Calculated properties

We ran r²SCAN on RhPd₃Si₈ (Pm3̄m) and found that its density is 5.75 g/cm³, its energy above competing phases is 153 meV/atom, its cohesive energy is 4.84 eV/atom and its states at Fermi level is 0.21 per eV per atom.

When PbTiO₃ (Amm2) is calculated with r2SCAN+rVV10, the density is 8.12 g/cm³, the energy above competing phases is -36 meV/atom and the cohesive energy is 5.91 eV/atom. In experiments on PbTiO3 (P4mm), the density is 7.9 g/cm³ (single crystal).

When NdAsTe (Pnma) is calculated with r2SCANh, the density is 7.02 g/cm³ and the energy above competing phases is -56 meV/atom.

When CaB₆O₁₀ (P2₁/c) is calculated with r²SCAN, the density is 2.54 g/cm³, the energy above competing phases is -6 meV/atom and the cohesive energy is 6.71 eV/atom. Experimentally, it has a density of 2.546 g/cm³ (single crystal, X-ray density, X-ray diffraction).

When In₃Te₄ (R3̄m) is calculated with r2SCAN+rVV10, the density is 5.73 g/cm³, the energy above competing phases is 80 meV/atom, the cohesive energy is 2.91 eV/atom and the states at Fermi level is 0.56 per eV per atom.

We ran GGA-PBEsol on Zr₅Ga₂C₃ (R3̄m) and found that its density is 6.61 g/cm³, its energy above competing phases is 10 meV/atom and its states at Fermi level is 0.30 per eV per atom.

We ran r2SCAN+rVV10 on Ba3In4Bi4 (Immm) and found that its density is 7.35 g/cm³, its energy above competing phases is 37 meV/atom, its cohesive energy is 3.15 eV/atom and its states at Fermi level is 0.25 per eV per atom.

We ran r²SCAN on CdMnAl₄Se₈ (P4̄) and found that its density is 4.20 g/cm³, its energy above competing phases is 1 meV/atom and its cohesive energy is 3.77 eV/atom.

We ran r²SCAN on Y2Sc2O (P4/mmm) and found that its density is 4.31 g/cm³, its energy above competing phases is 82 meV/atom, its cohesive energy is 5.04 eV/atom and its states at Fermi level is 1.04 per eV per atom.

We ran r²SCAN on La₅Cu₄As₄O₄Cl₂ (I4/mmm) and found that its density is 6.49 g/cm³, its energy above competing phases is 0 meV/atom, its cohesive energy is 5.34 eV/atom and its states at Fermi level is 0.15 per eV per atom.

We ran r2SCAN+rVV10 on hexagonal PdTe and found that its density is 9.04 g/cm³, its energy above competing phases is 15 meV/atom, its cohesive energy is 3.81 eV/atom and its states at Fermi level is 0.52 per eV per atom. Experiment gives it a density of 9.18 g/cm³ (kotulskite, nickeline type) and a cohesive energy of 3.24 eV per atom (heats of formation).

When KAgPS₃ (C2/m) is calculated with r2SCAN+rVV10, the density is 3.22 g/cm³, the energy above competing phases is 16 meV/atom and the cohesive energy is 3.50 eV/atom.

We ran r²SCAN on Fe₃SnGe₂ (P6/mmm) and found that its density is 7.62 g/cm³, its energy above competing phases is 95 meV/atom, its cohesive energy is 4.12 eV/atom and its states at Fermi level is 0.37 per eV per atom.

We ran r²SCAN on NbNi₂B₂ (C2/m) and found that its density is 7.76 g/cm³, its energy above competing phases is 130 meV/atom, its cohesive energy is 6.06 eV/atom and its states at Fermi level is 0.62 per eV per atom.

When Sr₁₆CdCo₇Te₈O₄₈ (P1̄) is calculated with r2SCAN+U, the density is 6.04 g/cm³ and the energy above competing phases is 4 meV/atom.

When AgCuF3 (P21/c) is calculated with r2SCAN+U+rVV10, the density is 6.22 g/cm³ and the energy above competing phases is -2 meV/atom.